Computed values

HSE06 on r2SCAN geometries run on amorphous InGaZnO4 of low density (4.75 g/cm³), O atom (bonded to 2 In and 2 Ga; 2.95 Å from the defect) at an O vacancy holding one H (charge +1; as H on metal; the missing O was bonded to 3 In; nearest metals In at 1.9 Å, In at 2.1 Å, In at 2.1 Å, Zn at 3.2 Å and Zn at 3.4 Å) (remark: such values missed their lab check; a learned potential made the glass) finished: nuclear quadrupole coupling constant C_Q of ¹⁷O = 1.97 MHz